Computed values

Calculations on interstitial Ir in OH-containing a-SiO2 at one OH group per six Si (charge 0, mean over cells) with r2SCAN (remark: the glass is a bond-switching model) yield a Q_Bader(Ir) at the saddle point of the migration path of 0.42 e, a saddle-point net spin moment for migration of 1 Bohr magnetons, a first-neighbor distance of Ir at the saddle point for migration of 1.57 angstrom and a strain energy of the glass at the transition state of migration of 5.77 eV.

Calculations on Ir_i in amorphous Sc2O3 (charge 0, mean over cells) with r2SCAN (remark: a learned potential made the glass) yield a q_Bader(Ir) at the starting point of migration of -0.06 e, a total magnetisation at the starting point of the migration path of 1 Bohr magnetons, a first-neighbor distance of Ir at the starting point of the migration path of 1.98 angstrom and a strain energy of the glass in the initial state of migration of 1.57 eV.

Calculations on Ir_i in amorphous Hf2Si2O5N2 (charge +2, mean over cells' lowest sites) with r2SCAN (remark: a learned potential made the glass) yield a net Bader charge of Ir of 0.70 e and a total magnetization of 1 Bohr magnetons.

With r2SCAN on r2SCAN+rVV10 geometries, we obtain for a surface Ir atom (bonded to 9 Ir, and to I of the adsorbate; 1.2 Å below the adsorbate-free surface's top heavy atom; one of 5 alike) beside reacted TiI4 (split into I3Ti (on Ir and O) and I (on Ir)) on Ir(111)-(2×2) with 0.25 ML of O in fcc sites (coverage 0.98 per nm²) (remark: other products may be lower) a net Bader charge of the iridium atom in the ground state of -0.05 e, an Ir Bader charge (core-hole state, incl. hole charge) of -0.21 e and a spread of the Ir 4f7/2 initial-state shifts across like atoms (highest minus lowest) of 0.24 eV.

Calculations on Ir_i in amorphous AlN (charge +1, mean over cells' lowest sites) with r2SCAN (remark: a learned potential made the glass) yield a net Bader charge of Ir of -0.39 e and a total magnetization of 0.7 Bohr magnetons.

With r2SCAN, we obtain for Ir_i in amorphous Si2N2O (charge 0, mean over cells) (remark: a learned potential made the glass; the guest binds to a flaw of the glass in some cells) a q_Bader(Ir) at the starting point of migration of -0.36 e, a total magnetisation at the starting point of the migration path of 1 Bohr magnetons, a first-neighbor distance of Ir at the starting point of the migration path of 1.98 angstrom and a strain energy of the glass in the initial state of migration of 3.88 eV.

With r2SCAN, we obtain for an additional iridium atom in an amorphous SiOCN matrix containing 11% hydrogen (charge 0, mean over cells) (remark: the glass is a bond-switching model) a Q_Bader(Ir) at the saddle point of the migration path of -0.20 e, a saddle-point net spin moment for migration of 1 Bohr magnetons, a first-neighbor distance of Ir at the saddle point for migration of 2.05 angstrom and a strain energy of the glass at the transition state of migration of 1.08 eV.

With r2SCAN, we obtain for Ir diffusing by the vacancy mechanism in tungsten carbide (WC) in P-6m2, no. 187 (on C's site, paired with a vacancy of C) a QTAIM (Bader) net atomic charge of Ir at the saddle point of -1.27 e, a m_Ir at the TS of 0 Bohr magnetons, a saddle-point relaxation volume of 16.8 Å3, a closest Ir-C contact in the saddle-point configuration of 2.19 angstrom and a closest Ir-W contact in the saddle-point configuration of 2.29 angstrom.

Calculations on an Ir atom (in a molecule with no bond to the surface; bonded to 9 C) of intact adsorbed (1,5-cyclooctadiene)(ethylcyclopentadienyl)iridium on SiO2(101) (α-cristobalite, single SiOH: 4.9 nm⁻²) (coverage 0.61 per nm²) with r2SCAN on r2SCAN+rVV10 geometries yield a net Bader charge of the iridium atom in the ground state of 0.47 e, an Ir Bader charge (core-hole state, incl. hole charge) of 0.38 e and a gain in QTAIM electron population of the adsorbate due to the core hole (exaggerates the charge transfer) of 0.06.

With r2SCAN, we obtain for an extra Ir atom in amorphous Zn2SiO4 (charge 0, mean over cells) (remark: a learned potential made the glass) a Q_Bader(Ir) at the saddle point of the migration path of 0.21 e, a saddle-point net spin moment for migration of 1 Bohr magnetons, a first-neighbor distance of Ir at the saddle point for migration of 1.96 angstrom and a strain energy of the glass at the transition state of migration of 3.18 eV.